First-principles data

* Ta2B(101) [I4/mcm] on a Sr2Ta2O7(010) [Cmcm] substrate: r2SCAN+rVV10 (remark: this method failed a lab check: work of separation) work of separation per unit area 2.28 J m-2
* Zn2SnO4(101) [Imma] [spinel (111)]/V2O5(001) [P21/m] stack: r2SCAN+rVV10 with HSE06 band edges valence-band edge of Zn2SnO4 above that of V2O5 1.41 eV, conduction-band edge of Zn2SnO4 above that of V2O5 1.39 eV
* interface of Ge0.875Sn0.125 with Si0.71875Ge0.1875Sn0.09375 grown on Ge(001): HSE06 + SOC conduction-band edge of Si0.71875Ge0.1875Sn0.09375 above that of Ge0.875Sn0.125 -0.342 eV, valence-band edge of Ge0.875Sn0.125 above that of Si0.71875Ge0.1875Sn0.09375 0.595 eV
* 1L-GaTe contacted by Pd(110): r2SCAN+rVV10 with HSE06 band edges (remark: this method failed a lab check: a barrier's change between two contacts, against spectra) Schottky barrier Φn 0.970 eV, Schottky barrier Φp 1.15 eV
* film of Sc0.7Nb0.3O1.8 on GaN: r2SCAN with hybrid band edges (remark: a learned potential made the glass) valence-edge offset (barrier for holes) 1.08 eV
* Pm-3m NdCd(100) on Pmmn Ag3Sn(001): r2SCAN+rVV10 work of separation per unit area 2.31 J m-2, closest atomic contact across the interface 2.98 Å, ΔΦ (NdCd relative to Ag3Sn) -1.43 eV
* Pm-3m K3AuO(110) on Imma MgB7(011): r2SCAN+rVV10 with HSE06 band edges valence-band edge of K3AuO above that of MgB7 -0.271 eV, conduction-band edge of K3AuO above that of MgB7 -1.02 eV
* Cr(100) [Im-3m] on a Ba2In2O5(100) [Ima2] substrate: r2SCAN+rVV10 closest atomic contact across the interface 1.95 Å